rev-vdW-DF2 predicts that the reaction SiCl2F2* → SiClF2* + Cl* on Ru/Si-terminated CsCl-type RuSi(110) (remark: this method missed its lab check) has a forward barrier E_a,fwd, referenced to the adsorbed reactant of 0.62 eV and an apparent activation energy relative to the gas-phase reactant of 0.29 eV.
r2SCAN+rVV10//rev-vdW-DF2 predicts that SiH3CH2CHCH2(a) → SiH2CH2CHCH2(a) + H(a) on the Si-terminated (111) face of NiSi2 (remark: the same calculation in rev-vdW-DF2 missed its lab check) has a forward barrier E_a,fwd, referenced to the adsorbed reactant of 0.68 eV and an apparent activation energy relative to the gas-phase reactant of -0.54 eV.
r2SCAN+rVV10//rev-vdW-DF2 predicts that the reaction (CH3)2NNH2* → N(CH3)2* + NH2* on Hf/N-terminated HfN(100) (remark: the same calculation in rev-vdW-DF2 missed its lab check; the program warned about an electronic state) has a forward barrier E_a,fwd, referenced to the adsorbed reactant of 0.29 eV and an apparent activation energy relative to the gas-phase reactant of -1.34 eV.
optB88-vdW//rev-vdW-DF2 gives *CHCHCHCHC → *CCHCHCHC + *H on theta-CuAl2(001) (Al-terminated) (remark: the same calculation in rev-vdW-DF2 missed its lab check) a forward barrier E_a,fwd, referenced to the adsorbed reactant of 0.88 eV.
rev-vdW-DF2 gives the reaction CH3CH* → CH2CH* + H* on Al/Co-terminated CoAl(110) (remark: this method missed its lab check) a forward barrier E_a,fwd, referenced to the adsorbed reactant of 0.34 eV.
RPBE//rev-vdW-DF2 gives the formation of CH3CCH2* and an adsorbed hydrogen atom from CH3CCH3* on silicon-terminated C49-type TiSi2(021) (Miller indices for a < c < b) a forward barrier E_a,fwd, referenced to the adsorbed reactant of 0.62 eV.
RPBE//rev-vdW-DF2 gives Co(CO)2(NO)(ads) → Co(CO)2(ads) + NO(ads) on mixed-terminated (Co/Si) CoSi2(110) a forward barrier E_a,fwd, referenced to the adsorbed reactant of 0.42 eV.
RPBE//rev-vdW-DF2 predicts that the reaction Ru(tmm)(CO)3* → Ru(CH2C(CH)CH2)(CO)3* + H* on Ru(0001) precovered with 10.1 H per nm² (1.59 nm² cell, tmm: trimethylenemethane) (remark: an adsorbed state may be short-lived; the search may have missed a lower arrangement of the layer) has a forward barrier E_a,fwd, referenced to the adsorbed reactant of 0.24 eV.
optB88-vdW//rev-vdW-DF2 gives the reaction Ta(N(CH3)2)(NH2)* → Ta(N(CH3)2)(NH)* + H* on N-terminated ε-TaN(10-11) (remark: the same calculation in rev-vdW-DF2 missed its lab check) a forward barrier E_a,fwd, referenced to the adsorbed reactant of 0.92 eV.
r2SCAN+rVV10//rev-vdW-DF2 predicts that the reaction H2* → 2 H* on Ir(111) precovered with 9.7 O per nm² (1.03 nm² cell) (remark: the same calculation in rev-vdW-DF2 missed its lab check on clean surfaces' barriers; the barrier may be too high, as the path starts above the reactants' lowest state; a stray imaginary mode, so a lower structure may lie near; the layer rearranges into a higher form than its reference, and a lower one may exist; the search may have missed a lower arrangement of the layer; DFT didn't follow the whole path) has a forward barrier E_a,fwd, referenced to the adsorbed reactant of 0.35 eV and an apparent activation energy relative to the gas-phase reactant of 0.27 eV.
optB88-vdW//rev-vdW-DF2 gives the TiSi(210) surface reaction HCN* → CN* + H* (Si-terminated slab, cell edges b < c < a) (remark: the same calculation in rev-vdW-DF2 missed its lab check) a forward barrier E_a,fwd, referenced to the adsorbed reactant of 1.03 eV and an apparent activation energy relative to the gas-phase reactant of -0.70 eV.
optB88-vdW//rev-vdW-DF2 predicts that AlH(CH3)2Br(a) → Al(CH3)2Br(a) + H(a) on the Al-terminated (110) face of Al3Ti (remark: the same calculation in rev-vdW-DF2 missed its lab check; the top lies below the separated reactants or products) has a forward barrier E_a,fwd, referenced to the adsorbed reactant of 0.09 eV.
r2SCAN+rVV10//rev-vdW-DF2 gives the reaction cyclo[C(CH2CH3)CH2CH2CHCH]* → EtCpH* + H* on Ni/Si-terminated NiSi(111) (EtCpH: 1-ethylcyclopentadiene) (remark: the same calculation in rev-vdW-DF2 missed its lab check) a forward barrier E_a,fwd, referenced to the adsorbed reactant of 1.29 eV.
rev-vdW-DF2 predicts that the Si(CH3)2* fragmentation step giving SiCH3* + CH3* on an Cu(111) slab (remark: this method missed its lab check) has a forward barrier E_a,fwd, referenced to the adsorbed reactant of 1.03 eV.
RPBE//rev-vdW-DF2 gives the reaction TaH3Cp2* → TaH2Cp2* + H* on Si-terminated TaSi2(10-12) (remark: it probably has a faster way to split) a forward barrier E_a,fwd, referenced to the adsorbed reactant of 0.34 eV and an apparent activation energy relative to the gas-phase reactant of 0.32 eV.
rev-vdW-DF2 predicts that the elementary step CH3C(CH2)CH3* → CH3C(CH2)CH2* + H* at the Al/Ni-terminated (110) surface of NiAl (remark: this method missed its lab check) has a forward barrier E_a,fwd, referenced to the adsorbed reactant of 0.92 eV and an apparent activation energy relative to the gas-phase reactant of 0.43 eV.
r2SCAN+rVV10//rev-vdW-DF2 gives Al(CH3)Cl(a) → Al(CH3)(a) + Cl(a) on the Al-terminated (110) face of Al3Ta (remark: the same calculation in rev-vdW-DF2 missed its lab check; the top lies below the separated reactants or products) a forward barrier E_a,fwd, referenced to the adsorbed reactant of 0.41 eV.
r2SCAN+rVV10//rev-vdW-DF2 gives the reaction SiBrI3* → SiBrI2* + I* on Si-terminated Mo3Si(110) (remark: the same calculation in rev-vdW-DF2 missed its lab check; the barrier may be too low, as DFT didn't follow the whole path; it probably has a faster way to split) a forward barrier E_a,fwd, referenced to the adsorbed reactant of 0.19 eV and an apparent activation energy relative to the gas-phase reactant of -2.20 eV.
r2SCAN+rVV10//rev-vdW-DF2 predicts that the reaction Mo((CH3)3CN)2(N(CH3)2)2* → Mo((CH3)3CN)2(N(CH3)2)* + N(CH3)2* on Si-terminated tetragonal MoSi2(112) precovered with 15.7 Si per nm² (periodic surface cell of 1.65 square nanometres) (remark: the same calculation in rev-vdW-DF2 missed its lab check on clean surfaces' barriers; the surface itself rearranges; the layer rearranges into a lower form than its reference; the search may have missed a lower arrangement of the layer; the layer is metastable) has a forward barrier E_a,fwd, referenced to the adsorbed reactant of 0.48 eV and an apparent activation energy relative to the gas-phase reactant of -2.86 eV.
rev-vdW-DF2 gives the reaction Al(CH3)2(Cp)* → Al(CH3)(Cp)* + CH3* on Al/Sc-terminated Al3Sc(111) (remark: this method missed its lab check) a forward barrier E_a,fwd, referenced to the adsorbed reactant of 0.45 eV and an apparent activation energy relative to the gas-phase reactant of -0.92 eV.
r2SCAN+rVV10//rev-vdW-DF2 gives the surface reaction SiH(CH3)3_ads → SiH(CH3)2_ads + CH3_ads over Ni(111) (remark: the same calculation in rev-vdW-DF2 missed its lab check; it probably has a faster way to split) a forward barrier E_a,fwd, referenced to the adsorbed reactant of 1.19 eV and an apparent activation energy relative to the gas-phase reactant of 0.71 eV.
r2SCAN+rVV10//rev-vdW-DF2 gives the reaction Al(N(CH3)2)3* → Al(N(CH3)2)2* + N(CH3)2* on Al/Ir-terminated IrAl(110) (remark: the same calculation in rev-vdW-DF2 missed its lab check) a forward barrier E_a,fwd, referenced to the adsorbed reactant of 0.60 eV and an apparent activation energy relative to the gas-phase reactant of -2.58 eV.
optB88-vdW//rev-vdW-DF2 predicts that the reaction Mo(C6H6)(CO)* → Mo(CO)* + C6H6* on Mo(110) (remark: the same calculation in rev-vdW-DF2 missed its lab check; close to its periodic image, so may depend on the cell's size) has a forward barrier E_a,fwd, referenced to the adsorbed reactant of 0.68 eV.
r2SCAN+rVV10//rev-vdW-DF2 gives the reaction Ti(CH3CH(CH2)CH3)CpCl2* → Ti(CH3C(CH2)CH3)CpCl2* + H* on Al-terminated γ-TiAl(110) (remark: the same calculation in rev-vdW-DF2 missed its lab check; the energy of spin polarization is rev-vdW-DF2's; the barrier may be too low, as DFT didn't follow the whole path; the barrier may be far too high, as the path may not begin at the reactant's lowest pose; the slab's lower magnetic state isn't used) a forward barrier E_a,fwd, referenced to the adsorbed reactant of 1.05 eV.